ordered Cd0.2Zn0.8Te (R3m, no. 160); vdW-DF-cx; orientationally averaged effective hole mass (harmonic average): 0.220 m0
Ti3TaN (Pm-3m, no. 221), at the lattice parameters of Hf3TaN; r2SCAN; average nearest-neighbor distance ⟨dNN⟩: 2.399 Å; average distance from the Ti site to its 2 nearest neighbors: 2.216 Å
HfSe2IBr (C2); r²SCAN+D3(BJ); mean separation ⟨d⟩ between iodine and its 2 closest neighbors: 2.952 Å; mean separation ⟨d⟩ between bromine and its 2 closest neighbors: 2.782 Å
Lu5YO9 (P3m1, no. 156), at the lattice parameters of La5YO9; TASK; computed bandgap energy: 4.94 eV
ordered Sn0.4Si0.2Ge0.4 (R3m, no. 160); PBEsol; E_form: 0.11 eV atom⁻¹
CsRb2LaI6 (R3, no. 146); PET-MAD-S 1.6+D3(BJ) (machine-learned potential); volume: 53.5 Å3/atom
SrBrI (P4/nmm); r2SCAN; average electronic part of the relative permittivity: 3.751; n∞ (orientational average): 1.937; birefringence Δn (ne − no): 0.007
ordered Ba0.5Sr0.5As (P-6m2, no. 187); HSE06; computed min. direct gap: 1.338 eV
zinc-blende BP (F-43m), +3% shear strain between [001] and [110]; PBEsol; E_strain: 6.100 meV/atom; shear stress σs: 5.644 GPa
Cs2SrCaCl6 (Fm-3m); r2SCAN; E_form: -2.61 eV atom⁻¹
SnSe2 (I-42d, no. 122), uniaxially strained by -4.5% along [110], zero transverse strain; r2SCAN; lowest optical phonon frequency at Γ (imaginary shown as negative): 43.13 1/cm
ordered In0.8Ga0.2P (I-4, no. 82); HSE06; computed min. direct gap: 1.609 eV [measured: In0.8Ga0.2P (alloy, F-43m): band gap = 1.54 eV (single crystal, 300 K, direct, absorption)]
VIr2Zn (P4/mmm), at 8 GPa; HSE06 (remark: without LO-TO splitting); highest phonon wavenumber at q = 0 (without LO–TO splitting): 318 1/cm
ordered Mg0.75Hg0.25O (Imm2, no. 44); PBEsol; electron effective mass m*: 0.24 m0
V2MnOs2 (I4mm, no. 107); PET-OMat-S (machine-learned potential); highest zone-center phonon frequency of the computed cell: 290.9 1/cm; enthalpy of mixing ΔH_mix from the I4/mmm end members V2Mn3 and V2Os3: -64.06 meV/atom
Ti2PtNiSi2 (Pmn2_1, no. 31), at the lattice parameters of Ti2PtPdSi2; PBEsol (remark: doubtful: the average over energy may be far from the value at the Fermi level itself, and can even change the other way); N(E) within ~0.4 eV of EF: 0.533 states/eV per atom